Calculated properties

RPBE predicts that N diffusion along the coincidence interface of Ru(0001) with N-terminated wurtzite AlN(000-1) (4:3 coincidence cell, rotation angle 30°, AlN strained by 0.5% and 0.5%) (remark: the same calculation in r2SCAN missed its lab check; an idealized interface) has a segregation energy relative to the most stable site in bulk Ru (negative = favourable) of -0.62 eV. PBEsol gives Mg diffusion along the coincident-site Ru(0001)/TiN(111) heterointerface (Ti-terminated TiN) (16:13 coincidence cell, rotation angle 13.9°, TiN strained by 0.3% and 0.3%) (remark: the same calculation in r2SCAN missed its lab check; an idealized interface) a segregation energy relative to the most stable site in bulk Ru (negative = favourable) of -0.31 eV. RPBE gives Hf diffusion along the (10-11)[1-210] symmetric tilt grain boundary in hcp Ru (remark: the same calculation in r2SCAN missed its lab check) a segregation energy relative to the most stable site in bulk Ru (negative = favourable) of -0.50 eV. PBEsol gives Cu diffusion along the coincidence interface of Ru(0001) with Ti(0001) (matched at 16:13 surface cells, rotated by 13.9°, Ti strained by 2.2% and 2.2%) (remark: the same calculation in r2SCAN missed its lab check; an idealized interface; metastable, as the host can rebuild around the defect) a segregation energy relative to the most stable site in bulk Ru (negative = favourable) of -0.61 eV.